formula, case, functional, remark, result
a-HfO2 with a surface OH coverage of 6.7 per nm², "reaction MeSH → SMe* + H* (by S-H scission; MeSH = methanethiol), 1.19 nm² supercell", HSE06-D3(BJ)//r²SCAN+rVV10, not checked against measurements; one patch of a glass that a learned potential made; other bonds change too, "reaction energy before product desorption, relative to the separated reactants, with the surface annealed -0.85 eV"
the gas-phase dissociative ionization e⁻ + Ga(iPr)2 → Ga(iPr)⁺ + iPr + 2 e⁻, -, PBE0-D3(BJ)//ωB97X-D3(BJ), not checked against measurements, 0 K thermochemical threshold energy 7.99 eV